Simulation summary

- ScP in P6₃/mmc: r2SCAN meta-GGA plasma frequency 2.24 eV, rms Fermi velocity 5.83 ×10⁵ m/s, resistivity times mean free path 59.0 ×10⁻¹⁶ Ω m², lowest plasma frequency 1.99 eV, highest plasma frequency 2.35 eV, resistivity times mean free path along best axis 53.4 ×10⁻¹⁶ Ω m²
- HfVB₄ in Immm: r2SCAN meta-GGA electrons per atom (filled shells, Hf 5d) 3.1, band centre from the Fermi level (filled shells, Hf 5d) -4.81 eV, electrons per atom (filled shells, V 3d) 3.8, band centre from the Fermi level (filled shells, V 3d) -2.74 eV, electrons per atom (filled shells, B 2p) 2.5, band centre from the Fermi level (filled shells, B 2p) -5.57 eV
- HfNbAs in Pnma: r2SCAN meta-GGA colour CIELAB (L*) 78, colour CIELAB (a*) -1, colour CIELAB (b*) 3, colour CIELAB (C*) 4
- Rb₄EuBr₆ in R3̄c: r²SCAN+rVV10 site moments (Eu) 6.89 μB
- TaNiIr in C2/m: r2SCAN meta-GGA nearest neighbours (Ta–Ir) 2.62 Å, nearest neighbours (Ta–Ni) 2.65 Å
- Y₅Rh₄Au in P4/mmm: r2SCAN meta-GGA electrons per atom (filled shells, Y 4d) 2.0, band centre from the Fermi level (filled shells, Y 4d) -2.52 eV, electrons per atom (filled shells, Rh 4d) 8.4, band centre from the Fermi level (filled shells, Rh 4d) -2.49 eV, electrons per atom (filled shells, Au 5d) 9.6, band centre from the Fermi level (filled shells, Au 5d) -5.02 eV
- Sr₃RhC₄ in C2/m: r2SCAN meta-GGA states at the Fermi level per eV per atom of its element (Sr 4d) 0.39, states at the Fermi level per eV per atom of its element (Rh 4d) 0.12, states at the Fermi level per eV per atom of its element (C 2p) 0.18
- Hf10CuSb5 in I422: r2SCAN meta-GGA states at the Fermi level per eV per atom of its element (Hf 5d) 0.65, states at the Fermi level per eV per atom of its element (Cu 3d) 0.12, states at the Fermi level per eV per atom of its element (Sb 5s) 0.010, states at the Fermi level per eV per atom of its element (Sb 5p) 0.079
- Ba2NiF6 in I4/mmm: r²SCAN+U shear modulus 34.3 GPa, Young's modulus 88.3 GPa, Poisson ratio 0.29, density 5.54 g/cm³, hydrostatic bulk modulus 68.1 GPa, universal anisotropy index 0.36
- Ba₅Ni₂ in C2/c: r2SCAN meta-GGA field gradient Vzz (Ni) -4.07 ×10²¹ V/m², field gradient's asymmetry (Ni) 0.50, quadrupole coupling size (Ni) 16.0 MHz, highest NQR line (Ni) 8.30 MHz
- ordered Ba₀.₈Ca₀.₂S in R3̄m: r²SCAN+rVV10 bulk modulus 49 GPa
- Ir2ZnSi in Fm-3m: r2SCAN meta-GGA unscreened plasma energy of free electrons 5.13 eV, lowest plasmon 20.28 eV, sunlight absorbed by an opaque piece 47 %, daylight through a 10 nm film 28 %, mean interband ε2 from 800 to 2500 nm 22
- CaMg₉Au₂ in I4₁/amd: r2SCAN meta-GGA colour CIELAB (L*) 90, colour CIELAB (a*) 1, colour CIELAB (b*) 2, colour CIELAB (C*) 2
- CaThBr₆ in Pmma: r²SCAN+rVV10 bulk modulus 27 GPa
- Hf₃Fe₈Zn in R3m: r2SCAN meta-GGA log moment slope with log volume 1.14, hydrostatic bulk modulus 142 GPa
- LiCa₂Pt₄Ge₃ in P4̄m2: r2SCAN meta-GGA colour CIELAB (L*) 77, colour CIELAB (a*) -1, colour CIELAB (b*) 9, colour CIELAB (C*) 9